DFT results

* zinc-blende indium(III) arsenide (#216), chlorine dopant on an arsenic site: DFT-HSE06 (1+/2+) defect level above the top of the valence band 0.41 eV, (1+/2+) defect level below the bottom of the conduction band 0.01 eV, (0/1+) defect level above the top of the valence band 0.43 eV, donor ionization energy (0/1+) 0.00 eV
* Lu3ScO6 (R-3), interstitial Lu: DFT-HSE06 acceptor ionization energy (1-/0) 5.75 eV, (1-/0) defect level below the bottom of the conduction band 0.20 eV
* BaAgSb (#194), strontium dopant on a silver site: DFT-HSE06 (0/1+) defect level above the top of the valence band 0.51 eV, donor ionization energy (0/1+) 0.00 eV
* Ba2TiO4 (P21/c), C on O's site, site 4e at 0.14 0.68 0.64: r2SCAN with HSE06 band edges (remark: further charges may be stable) (2-/1-) defect level above the top of the valence band 4.03 eV, (2-/1-) defect level below the bottom of the conduction band 1.70 eV
* Sr2Ge2Se5 (#14), fluorine dopant on a selenium site, site 4e at 0.32 0.51 0.29: r2SCAN+rVV10 with HSE06 band edges (remark: further charges may be stable) (1-/1+) defect level above the top of the valence band 1.57 eV, (1-/1+) defect level below the bottom of the conduction band 0.58 eV
* chalcopyrite BeSiAs2, hydrogen at an interstitial site: DD-RSH-CAM (1-/1+) defect level above the top of the valence band 0.97 eV, (1-/1+) defect level below the bottom of the conduction band 0.71 eV
* AgGaSiSe4 (#82), selenium-site vacancy: DD-RSH-CAM (0/2+) defect level above the top of the valence band 0.85 eV, (0/2+) defect level below the bottom of the conduction band 2.24 eV, acceptor ionization energy (1-/0) 1.78 eV, (1-/0) defect level below the bottom of the conduction band 1.31 eV, (2-/1-) defect level above the top of the valence band 2.29 eV, (2-/1-) defect level below the bottom of the conduction band 0.80 eV
* K3Cd2SbO6 (C2/m), Sb vacancy: DFT-HSE06 (5-/4-) defect level above the top of the valence band 3.00 eV, (5-/4-) defect level below the bottom of the conduction band 0.33 eV
* Ga4TiO8 (#12), niobium dopant on a titanium site: DFT-HSE06 (remark: further charges may be stable) (0/1+) defect level above the top of the valence band 3.53 eV, donor ionization energy (0/1+) 0.73 eV
* wurtzite aluminium nitride, germanium–titanium complex (Ge_{Al}–Ti_{Al}): DFT-HSE06 (1+/2+) defect level above the top of the valence band 2.90 eV, (1+/2+) defect level below the bottom of the conduction band 2.70 eV, (1-/1+) defect level above the top of the valence band 4.41 eV, (1-/1+) defect level below the bottom of the conduction band 1.18 eV, (2-/1-) defect level above the top of the valence band 5.52 eV, (2-/1-) defect level below the bottom of the conduction band 0.08 eV
* cinnabar mercuric telluride, hydrogen at an interstitial site: DFT-HSE06 (0/1+) defect level above the top of the valence band 0.95 eV, donor ionization energy (0/1+) 0.00 eV
* BaCu6Ge2S8 (Pbcm), S vacancy, site 4d at 0.42 0.77 0.25: r2SCAN with HSE06 band edges (remark: further charges may be stable) (2-/0) defect level above the top of the valence band 1.83 eV, (2-/0) defect level below the bottom of the conduction band 0.26 eV
* AgHg2AlTe4 (#121), nickel dopant on an aluminum site: DFT-HSE06 acceptor ionization energy (1-/0) 0.15 eV, (1-/0) defect level below the bottom of the conduction band 0.82 eV
* Hg2P2O7·2H2O (#2), oxygen-site vacancy, site 2i at 0.12 0.17 0.56: r2SCAN with HSE06 band edges (remark: further charges may be stable) (0/2+) defect level above the top of the valence band 2.55 eV, (0/2+) defect level below the bottom of the conduction band 1.22 eV
* Na2PdP2O7 (#15), oxygen-site vacancy, site 8f at 0.11 0.22 0.01: DD-RSH-CAM (remark: further charges may be stable) (0/1+) defect level above the top of the valence band 1.20 eV, donor ionization energy (0/1+) 5.80 eV
* thulium oxide iodide (TmOI) (#129), hydrogen at an interstitial site: r2SCAN+rVV10 with HSE06 band edges (remark: 4f levels left out) (1-/1+) defect level above the top of the valence band 2.12 eV, (1-/1+) defect level below the bottom of the conduction band 2.15 eV
* strontium zincate (SrZnO2) (#62), hydrogen at an interstitial site: DD-RSH-CAM (1-/1+) defect level above the top of the valence band 4.59 eV, (1-/1+) defect level below the bottom of the conduction band 0.73 eV
* La3BO3N2 (Pnma), C on O's site, site 4c at 0.4 0.25 0.42: DFT-HSE06 (1+/2+) defect level above the top of the valence band 0.76 eV, (1+/2+) defect level below the bottom of the conduction band 1.39 eV, (0/1+) defect level above the top of the valence band 1.39 eV, donor ionization energy (0/1+) 0.76 eV, acceptor ionization energy (1-/0) 1.52 eV, (1-/0) defect level below the bottom of the conduction band 0.62 eV
* LiTiF5 (#15), aluminum dopant on a titanium site: DD-RSH-CAM (remark: further charges may be stable) (0/1+) defect level above the top of the valence band 3.84 eV, donor ionization energy (0/1+) 6.97 eV, acceptor ionization energy (1-/0) 4.63 eV, (1-/0) defect level below the bottom of the conduction band 6.17 eV
* barium hexafluorostannate (BaSnF6) (#148), oxygen dopant on a fluorine site: DFT-HSE06 (1+/2+) defect level above the top of the valence band 1.15 eV, (1+/2+) defect level below the bottom of the conduction band 6.70 eV, (0/1+) defect level above the top of the valence band 1.99 eV, donor ionization energy (0/1+) 5.85 eV, acceptor ionization energy (1-/0) 4.59 eV, (1-/0) defect level below the bottom of the conduction band 3.26 eV
* monoclinic ZrO2 (P21/c), Si on Zr's site next to Ta on Zr's site: DFT-HSE06 (remark: some electrons of Si_Zr–Ta_Zr(-2) may be the host's own) (2-/1-) defect level above the top of the valence band 4.95 eV, (2-/1-) defect level below the bottom of the conduction band 0.25 eV
* Sr2GeSe4 (#40), selenium on the germanium site: r2SCAN+rVV10 with HSE06 band edges (1+/2+) defect level above the top of the valence band 0.83 eV, (1+/2+) defect level below the bottom of the conduction band 1.87 eV, (0/1+) defect level above the top of the valence band 0.91 eV, donor ionization energy (0/1+) 1.80 eV, acceptor ionization energy (1-/0) 1.82 eV, (1-/0) defect level below the bottom of the conduction band 0.88 eV
* 4H-carborundum, oxygen dopant on a carbon site, site 2b at 1/3 2/3 0.44: DD-RSH-CAM (remark: further charges may be stable) (1+/2+) defect level above the top of the valence band 2.18 eV, (1+/2+) defect level below the bottom of the conduction band 1.18 eV, (0/1+) defect level above the top of the valence band 2.64 eV, donor ionization energy (0/1+) 0.72 eV
* orthorhombic-II hafnium dioxide, vanadium dopant on a hafnium site: DFT-HSE06 (0/1+) defect level above the top of the valence band 1.01 eV, donor ionization energy (0/1+) 3.97 eV, acceptor ionization energy (1-/0) 1.87 eV, (1-/0) defect level below the bottom of the conduction band 3.11 eV, (2-/1-) defect level above the top of the valence band 4.21 eV, (2-/1-) defect level below the bottom of the conduction band 0.77 eV